Computed values

At the mBEEF level, the NbPdSi (10-10) surface [P-62m] (3.7 Å thick) shows a work function of 4.62 eV.